Simulation summary

## orthorhombic titanium tantalum niobium oxide TiTa₂NbO₈ [#71], at 2 GPa
r²SCAN results
maximum distance from O to its first-shell neighbors: 2.056 angstrom
ΔV/V: -0.798 %

## orthorhombic neodymium oxychloride [#67], -1% uniaxial strain along [100]
GGA-PBE results
maximum distance from O to its first-shell neighbors: 2.334 angstrom
mean ε_trans: 0.372 %

## monoclinic Tl₆AsSbO₆ [#8], at 2 GPa
GGA-PBE results
maximum distance from O to its first-shell neighbors: 1.993 angstrom
ΔV/V: -10.59 %

## orthorhombic magnesium zinc oxide Mg₄Zn₃O₇ [#44], +1% biaxial strain in the (010) plane
GGA-PBE results
maximum distance from O to its first-shell neighbors: 2.206 angstrom
ε⊥ (normal to the (010) plane): -0.883 %

## orthorhombic chromium manganese oxide CrMnO₄ [#65], at 10 GPa
GGA-PBEsol results
maximum distance from O to its first-shell neighbors: 1.859 angstrom
ΔV/V: -3.610 %

## monoclinic scandium bismuth oxide ScBiO₃ [#9], -3.6% biaxial strain in the (100) plane
GGA-PBEsol results
maximum distance from O to its first-shell neighbors: 2.418 angstrom
ε⊥ (normal to the (100) plane): 2.560 %

## orthorhombic strontium hafnium zirconium oxide Sr₂HfZrO₆ [#25], at 3 GPa
GGA-PBEsol results
maximum distance from O to its first-shell neighbors: 2.111 angstrom
ΔV/V: -1.802 %

## monoclinic copper indium aluminum oxide Cu₂InAlO₄ [#12], -0.8% uniaxial strain along [010]
DFT-LDA results
maximum distance from O to its first-shell neighbors: 2.167 angstrom
mean ε_trans: 0.174 %

## Pb6OTe5 [C2/m], +1.2% biaxial strain in the (001) plane
GGA-PBE results
maximum distance from O to its first-shell neighbors: 2.257 angstrom
ε⊥ (normal to the (001) plane): -0.625 %

## orthorhombic niobium ruthenium iridium oxide Nb₂RuIrO₈ [#65], +3% uniaxial strain along [010]
GGA-PBE results
maximum distance from O to its first-shell neighbors: 2.097 angstrom
mean ε_trans: -0.430 %

## rhombohedral bismuth aluminum oxide BiAlO₃ [#160], -1.5% biaxial strain in the (0001) plane
r²SCAN results
remark: doubtful
maximum distance from O to its first-shell neighbors: 1.954 angstrom

## polar orthorhombic zirconia, -1.2% uniaxial strain along [001]
GGA-PBEsol results
maximum distance from O to its first-shell neighbors: 2.245 angstrom
mean ε_trans: 0.282 %

## orthorhombic LiCdPO₄ [#62], -0.75% uniaxial strain along [100]
GGA-PBEsol results
maximum distance from O to its first-shell neighbors: 1.569 angstrom
mean ε_trans: 0.231 %

## WMoO6 [P21], +1.12% shear strain between [100] and [010]
GGA-PBEsol results
remark: doubtful
maximum distance from O to its first-shell neighbors: 1.912 angstrom

## monoclinic lanthanum lutetium oxide [#11], +1% biaxial strain in the (001) plane
GGA-PBEsol results
maximum distance from O to its first-shell neighbors: 2.452 angstrom
ε⊥ (normal to the (001) plane): -1.226 %

## orthorhombic tin magnesium oxide SnMgO₂ [#74], +2% biaxial strain in the (001) plane
rev-vdW-DF2 results
maximum distance from O to its first-shell neighbors: 2.251 angstrom
ε⊥ (normal to the (001) plane): -2.583 %

## monoclinic indium copper oxide InCu₇O₄ [#12], -3% biaxial strain in the (100) plane
GGA-PBEsol results
maximum distance from O to its first-shell neighbors: 1.857 angstrom
ε⊥ (normal to the (100) plane): 5.301 %

## orthorhombic iron gallium oxide Fe₂GaO₄ [#74], +1.2% biaxial strain in the (001) plane
GGA-PBE results
maximum distance from O to its first-shell neighbors: 2.087 angstrom
ε⊥ (normal to the (001) plane): -1.403 %

## orthorhombic barium strontium zirconium oxide BaSrZr₂O₆ [#38], +0.8% biaxial strain in the (100) plane
GGA-PBE results
maximum distance from O to its first-shell neighbors: 2.159 angstrom
ε⊥ (normal to the (100) plane): -0.426 %

## monoclinic GeZr₂O₆ [#5], +1% uniaxial strain along [001]
GGA-PBE results
maximum distance from O to its first-shell neighbors: 1.968 angstrom

## GeSi2O6 [C222]
GGA-PBEsol results
maximum distance from O to its first-shell neighbors: 1.733 angstrom

## thortveitite-type Mg2As2O7 [C2/m], +3% biaxial strain in the (010) plane
GGA-PBE results
maximum distance from O to its first-shell neighbors: 1.749 angstrom
ε⊥ (normal to the (010) plane): -2.669 %

## orthorhombic hafnium oxide [#29], -0.75% biaxial strain in the (001) plane
GGA-PBEsol results
maximum distance from O to its first-shell neighbors: 2.212 angstrom
ε⊥ (normal to the (001) plane): 0.520 %

## θ-Al2O3 [C2/m], -2% uniaxial strain along [001]
GGA-PBEsol results
maximum distance from O to its first-shell neighbors: 1.993 angstrom
mean ε_trans: 0.619 %